Calculated properties

- hydroxylated α-Al2O3(0001) (15.3 bridging OH/nm²), C atom (in C10H14IrO4; bonded to O and 2 C; C-O 1.25 Å, C-C 1.42 to 1.51 Å; one of 2 alike) of the adsorbed product of the step O-H* + Ir(acac)3 → O-Ir(acac)2* + Hacac, surface coverage 0.73 nm⁻²: r2SCAN+rVV10 (remark: the product may have lower forms) vertical position with respect to the top non-H surface atom prior to adsorption 3.1 Å